Simulation summary

| formula | space group | method | result |
|---|---|---|---|
| C<sub>7</sub>H<sub>5</sub>Cl<sub>2</sub>FN<sub>2</sub>O<sub>3</sub> | P-1 | r²SCAN+rVV10 | number of 2p electrons per nitrogen atom in filled states 3.9; mean energy of the filled nitrogen 2p states measured from the valence band edge -4.87 eV; number of 3p electrons per chlorine atom in filled states 5.0; mean energy of the filled chlorine 3p states measured from the valence band edge -3.51 eV; number of 2p electrons per fluorine atom in filled states 5.2; mean energy of the filled fluorine 2p states measured from the valence band edge -6.22 eV |
| Pt<sub>8</sub>AuB<sub>5</sub> | C2/m | r2SCAN meta-GGA | ε′(633 nm) 2.2; Im(ε) at 633 nm 20 |
| AuTeSe | P3m1 | r²SCAN+rVV10 | mean Bader charge on gold atoms -0.11 e; mean Bader charge on tellurium atoms 0.36 e; mean Bader charge on selenium atoms -0.26 e |
| CoZnSb<sub>6</sub> | C2/m | r²SCAN+rVV10 | number of 5p electrons per antimony atom in filled states 3.4; normalized first moment of the occupied Sb 5p projected density of states about E<sub>F</sub> -3.24 eV |